Calculations on 3-hexyne adsorbed on pristine Mo(110) (1.12 nm² cell) with transition-state theory on optB88-vdW//r²SCAN+rVV10 (remark: not checked against measurements) yield an activation energy for molecular desorption from the Arrhenius equation at 250 °C of 3.99 eV, a log10 of the rate coefficient for molecular desorption in s⁻¹ at 150 °C of -28.7, a log10 of the rate coefficient for molecular desorption in s⁻¹ at 250 °C of -19.6, a log10 of the rate coefficient for molecular desorption in s⁻¹ at 350 °C of -13.4 and a log10 of the rate coefficient for molecular desorption in s⁻¹ at 450 °C of -9.0.
With r²SCAN ΔSCF on r²SCAN+rVV10 geometries, we obtain for a Ga atom (in C2H6GaO; bonded to O and C, and to 2 O of the surface) of the adsorbed product of the step O-GaEt2* + H2O → O-GaEt(OH)* + C2H6 (earlier: GaEt3 binds at O-H and loses Et as C2H6) on α-cristobalite SiO2(101) with 4.9 single silanols per nm² (coverage 0.61 per nm²) (remark: its lab check passed, but had no case like this; its calibration, in a metal, may not carry over; the product may have lower forms) a Ga 2p3/2 core-level binding energy (CLBE, from the surface's pre-adsorption vacuum level, aligned to one measured peak) of 1123.51 eV.